* Al in place of Ru at the RuAl(110) / TaN(0001) (WC-type, Ta-terminated) coincidence interface, one antisite atom per 1.51 nm², 6:10 coincidence of surface cells, 24.7° rotation, TaN strained by 1.6% and -0.5%: RPBE (remark: not checked against measurements; an idealized interface, with no sites tried inside the TaN) E<sub>seg</sub> at the most stable segregation site, relative to a substitutional site in bulk RuAl (negative if bound) 0.16 eV
* Mn substituting for Ru at the coincidence interface of RuAl(110) with O-terminated α-quartz SiO2(0001), substituting for Ru 2.5 Å from the interface plane, one solute atom per 1.26 nm², matched at 10:6 surface cells, rotated by 0°, SiO2 strained by 1.1% and -1%: r2SCAN meta-GGA (remark: not checked against measurements; an idealized interface, with no sites tried inside the SiO2; the partner has distorted; the host has moments that may be an artifact; the interface was relaxed in a higher electronic state) E<sub>seg</sub> relative to a substitutional site in bulk RuAl (negative if bound) -0.98 eV